| compound | space group | system | theory | result | observed |
|---|---|---|---|---|---|
| BiSb3TeSe5 | - | sheet | DFT-PBEsol | formation energy -0.22 eV/atom | - |
| InScYN3 | - | (010)-oriented film, film thickness ~7 Å, plane indexed on the ordered lattice, Lu replacing the outermost Y atoms | DFT-PBE | ionization potential 4.04 eV | - |
| rock salt SiC | - | substitutional B impurity at the C site, on 1 of 27 sublattice sites | PET-OMat-S (machine-learned potential) | substitution energy 1.08 eV | - |
| (110) B2 AlFe surface | - | 10.1 Å thin film | MS2 | magnetic moment 0.66 μB/atom | - |
| 2H-SnS2 | - | 2D sheet, 3-layer-thick film | DFT-HSE06 | calculated band gap 2.30 eV | SnS2 (P-3m1): band gap = 2.27 eV (monolayer) |
| ferroelectric LiNbO3 | R3c | (11-20) surface, 5.1 Å film | DFT-PBEsol | ionization potential 6.37 eV | - |
| (111) L12 PdNi3 surface | - | 4.2 Å thin film | DFT-PBE | density of states within about 0.2 eV of the Fermi level 1.885 states/eV per atom; spin polarisation near the Fermi level -81.37 %; largest spin moment on one atom 0.812 μB | - |
| ordered Sc0.5Al0.5N | P4/mmm, #123 | - | PET-MAD-S 1.6+D3(BJ) (machine-learned potential) | volume 9.8 Å³/atom | - |